First-principles data

We ran learned potential, on a structure that it relaxed and DFT didn't on the (10-10) surface of Zn2InGaO5 [P63/mmc] and found that its E<sub>ads</sub>(H) from an ML potential on its own relaxed geometry without DFT relaxation is 0.34 eV. We ran learned potential, on a structure that it relaxed and DFT didn't on a (1 1 0)-oriented surface of t-Fe<sub>3</sub>B [I-4, no. 82] (slab: large) and found that its E<sub>ads</sub>(H) from an ML potential on its own relaxed geometry without DFT relaxation is -0.47 eV, its E<sub>ads</sub>(S) from an ML potential on its own relaxed geometry without DFT relaxation is -2.00 eV and its E<sub>ads</sub>(H) − E<sub>ads</sub>(S) from an MLIP (MLIP-relaxed structure, no DFT relaxation) is 1.53 eV. When a (2 1 0)-oriented surface of orthorhombic BaGe<sub>2</sub> (slab: large) is calculated with learned potential, on a structure that it relaxed and DFT didn't, the E<sub>ads</sub>(H) from an ML potential on its own relaxed geometry without DFT relaxation is 0.54 eV. When the (11-22) surface of Zr5Sn3O [P63/mcm] is calculated with learned potential, on a structure that it relaxed and DFT didn't, the E<sub>ads</sub>(H) from an ML potential on its own relaxed geometry without DFT relaxation is -1.16 eV. When a (2 1 3)-oriented surface of tetragonal Nb<sub>5</sub>GaSi<sub>2</sub> [I4/mcm, no. 140] (slab: large) is calculated with learned potential, on a structure that it relaxed and DFT didn't, the E<sub>ads</sub>(H) from an ML potential on its own relaxed geometry without DFT relaxation is -1.26 eV, the E<sub>ads</sub>(N) from an ML potential on its own relaxed geometry without DFT relaxation is -2.73 eV and the E<sub>ads</sub>(H) − E<sub>ads</sub>(N) from an MLIP (MLIP-relaxed structure, no DFT relaxation) is 1.46 eV. When the (301) surface of Fe4Ni5 [I4/mmm] (slab: large) is calculated with learned potential, on a structure that it relaxed and DFT didn't, the E<sub>ads</sub>(H) from an ML potential on its own relaxed geometry without DFT relaxation is -0.56 eV, the E<sub>ads</sub>(S) from an ML potential on its own relaxed geometry without DFT relaxation is -2.02 eV and the E<sub>ads</sub>(H) − E<sub>ads</sub>(S) from an MLIP (MLIP-relaxed structure, no DFT relaxation) is 1.46 eV. When a (1 0 0)-oriented surface of lacunar spinel GaNb<sub>4</sub>Se<sub>8</sub> (slab: large) is calculated with learned potential, on a structure that it relaxed and DFT didn't, the E<sub>ads</sub>(H) from an ML potential on its own relaxed geometry without DFT relaxation is 0.28 eV. When a (0 0 1)-oriented surface of monoclinic LaP<sub>5</sub> [P2<sub>1</sub>/m, no. 11] (slab: large) is calculated with learned potential, on a structure that it relaxed and DFT didn't, the E<sub>ads</sub>(H) from an ML potential on its own relaxed geometry without DFT relaxation is 0.337 eV, the ML-potential ΔE<sub>ads</sub>(CO) on the ML-relaxed, not DFT-relaxed, structure is -0.44 eV and the machine-learning force field (MLFF) ΔE<sub>ads</sub>(H) − ΔE<sub>ads</sub>(CO) after MLFF relaxation with no DFT refinement is 0.77 eV. When a (01-18)-oriented surface of rhombohedral Hf<sub>4</sub>C<sub>3</sub>N [R-3m, no. 166] is calculated with learned potential, on a structure that it relaxed and DFT didn't, the E<sub>ads</sub>(H) from an ML potential on its own relaxed geometry without DFT relaxation is -0.22 eV. When the (112) surface of CeCo2GeC [Cmcm] (slab: large) is calculated with learned potential, on a structure that it relaxed and DFT didn't, the E<sub>ads</sub>(H) from an ML potential on its own relaxed geometry without DFT relaxation is -0.976 eV. When a (10-10)-oriented surface of trigonal NiIr<sub>2</sub>O<sub>6</sub> [P321, no. 150] (slab: large) is calculated with learned potential, on a structure that it relaxed and DFT didn't, the E<sub>ads</sub>(H) from an ML potential on its own relaxed geometry without DFT relaxation is -1.72 eV, the E<sub>ads</sub>(S) from an ML potential on its own relaxed geometry without DFT relaxation is -0.72 eV and the E<sub>ads</sub>(H) − E<sub>ads</sub>(S) from an MLIP (MLIP-relaxed structure, no DFT relaxation) is -1.00 eV. When the (001) surface of Li4Pd3Ga [Immm] (slab: large) is calculated with learned potential, on a structure that it relaxed and DFT didn't, the E<sub>ads</sub>(H) from an ML potential on its own relaxed geometry without DFT relaxation is -0.48 eV, the E<sub>ads</sub>(S) from an ML potential on its own relaxed geometry without DFT relaxation is -3.01 eV and the E<sub>ads</sub>(H) − E<sub>ads</sub>(S) from an MLIP (MLIP-relaxed structure, no DFT relaxation) is 2.53 eV. We ran learned potential, on a structure that it relaxed and DFT didn't on a (20-21)-oriented surface of hexagonal YCo<sub>6</sub>P<sub>4</sub> [P-6m2, no. 187] (slab: large) and found that its E<sub>ads</sub>(H) from an ML potential on its own relaxed geometry without DFT relaxation is -1.00 eV, its E<sub>ads</sub>(O) from an ML potential on its own relaxed geometry without DFT relaxation is -0.98 eV and its E<sub>ads</sub>(H) − E<sub>ads</sub>(O) from an MLIP (MLIP-relaxed structure, no DFT relaxation) is -0.02 eV. We ran learned potential, on a structure that it relaxed and DFT didn't on a (3 1 0)-oriented surface of tetragonal ScZr<sub>2</sub>Ga<sub>2</sub> [P4/mbm, no. 127] (slab: large) and found that its E<sub>ads</sub>(H) from an ML potential on its own relaxed geometry without DFT relaxation is -1.29 eV, its E<sub>ads</sub>(N) from an ML potential on its own relaxed geometry without DFT relaxation is -3.65 eV and its E<sub>ads</sub>(H) − E<sub>ads</sub>(N) from an MLIP (MLIP-relaxed structure, no DFT relaxation) is 2.36 eV. When a (2 1 3)-oriented surface of tetragonal Nb<sub>5</sub>Ge<sub>3</sub> [I4/mcm, no. 140] (slab: large) is calculated with learned potential, on a structure that it relaxed and DFT didn't, the E<sub>ads</sub>(H) from an ML potential on its own relaxed geometry without DFT relaxation is -1.21 eV. We ran learned potential, on a structure that it relaxed and DFT didn't on the (110) surface of Co5Al4Ge [P4/mmm] and found that its E<sub>ads</sub>(H) from an ML potential on its own relaxed geometry without DFT relaxation is -0.65 eV. We ran learned potential, on a structure that it relaxed and DFT didn't on the (100) surface of Ti8ON7 [Fm-3m] and found that its E<sub>ads</sub>(H) from an ML potential on its own relaxed geometry without DFT relaxation is -0.08 eV. We ran learned potential, on a structure that it relaxed and DFT didn't on the (010) surface of Ti10O13 [C2/m] (slab: large) and found that its E<sub>ads</sub>(H) from an ML potential on its own relaxed geometry without DFT relaxation is 0.021 eV. We ran learned potential, on a structure that it relaxed and DFT didn't on a (1 0 2)-oriented surface of stannite-type Cu<sub>2</sub>FeGeSe<sub>4</sub> (slab: large) and found that its E<sub>ads</sub>(H) from an ML potential on its own relaxed geometry without DFT relaxation is -0.49 eV. When a (0 1 2)-oriented surface of monoclinic MnCo<sub>3</sub>B<sub>4</sub> [Pm, no. 6] (slab: large) is calculated with learned potential, on a structure that it relaxed and DFT didn't, the E<sub>ads</sub>(H) from an ML potential on its own relaxed geometry without DFT relaxation is -0.389 eV, the ML-potential ΔE<sub>ads</sub>(CO) on the ML-relaxed, not DFT-relaxed, structure is -1.35 eV and the machine-learning force field (MLFF) ΔE<sub>ads</sub>(H) − ΔE<sub>ads</sub>(CO) after MLFF relaxation with no DFT refinement is 0.96 eV. When the (1 1 2) surface of orthorhombic Fe2SmSiC [Cmcm] (slab: large) is calculated with learned potential, on a structure that it relaxed and DFT didn't, the E<sub>ads</sub>(H) from an ML potential on its own relaxed geometry without DFT relaxation is -1.01 eV. When a (0 0 1)-oriented surface of tetragonal TaPd<sub>12</sub>In<sub>3</sub> [P4/mmm, no. 123] (slab: large) is calculated with learned potential, on a structure that it relaxed and DFT didn't, the E<sub>ads</sub>(H) from an ML potential on its own relaxed geometry without DFT relaxation is -0.39 eV, the E<sub>ads</sub>(O) from an ML potential on its own relaxed geometry without DFT relaxation is 1.39 eV and the E<sub>ads</sub>(H) − E<sub>ads</sub>(O) from an MLIP (MLIP-relaxed structure, no DFT relaxation) is -1.78 eV. We ran learned potential, on a structure that it relaxed and DFT didn't on the (110) surface of Ta6Co16Si7 [Fm-3m] (slab: large) and found that its E<sub>ads</sub>(H) from an ML potential on its own relaxed geometry without DFT relaxation is -1.02 eV, its ML-potential ΔE<sub>ads</sub>(OH) on the ML-relaxed, not DFT-relaxed, structure is -1.72 eV and its machine-learning force field (MLFF) ΔE<sub>ads</sub>(H) − ΔE<sub>ads</sub>(OH) after MLFF relaxation with no DFT refinement is 0.70 eV. When a (1 1 1)-oriented surface of cubic Cu<sub>6</sub>InO<sub>8</sub> [Fm-3m, no. 225] (slab: large) is calculated with learned potential, on a structure that it relaxed and DFT didn't, the E<sub>ads</sub>(H) from an ML potential on its own relaxed geometry without DFT relaxation is -1.86 eV, the ML-potential ΔE<sub>ads</sub>(CH<sub>3</sub>) on the ML-relaxed, not DFT-relaxed, structure is -0.67 eV and the machine-learning force field (MLFF) ΔE<sub>ads</sub>(H) − ΔE<sub>ads</sub>(CH<sub>3</sub>) after MLFF relaxation with no DFT refinement is -1.19 eV.